Simulation summary

| Formula | Symmetry | System | Method | Remark | ¹H isotropic hyperfine coupling constant [MHz] | Electron–nuclear dipolar coupling A_dip of ¹H (A∥ = A_iso + 2A_dip) [MHz] | ∫(ρ↑ − ρ↓) dV over the atom's Voronoi cell [electrons] |
|---|---|---|---|---|---|---|---|
| 4H-SiC | P63mc | vacancy of Si next to interstitial H, 4H polytype, charge -1, spin 1, on the hexagonal site of Si, about C3v symmetry, nucleus: H with 1 C at 1.10 Å, part of the defect, 2.49 Å from the atom with the most spin | PBEsol on HSE06 geometries | - | -0.41 | 0.66 | 0.041 |
| α-quartz SiO2 | P3221 | interstitial H, charge 0, spin 1/2, about C2 symmetry, nucleus: H with 6 O at 2.31 to 2.42 Å and 2 Si at 2.47 Å, part of the defect and with the most spin | r²SCAN on HSE06 geometries | this charge is never the stable one | 1450 | 2.34 | 0.817 |